[HSE06 on r2SCAN geometries] amorphous InGaZnO4 of low density (5.53 g/cm³), O atom (bonded to 3 In and 1 Zn; 3.06 Å from the defect) at an O vacancy holding one H (charge -1; as H on metal; the missing O was bonded to 1 In, 1 Ga and 1 Zn; nearest metals Zn at 1.8 Å, In at 2.4 Å, Ga at 2.8 Å, In at 2.9 Å and Zn at 3.0 Å) (remark: such values missed their lab check; a learned potential made the glass; metals trap two of the electrons, and in HSE06 such forms are almost never as stable as charge +1; includes a lasting rearrangement of the glass): ¹⁷O QCC (C_Q) = -1.36 MHz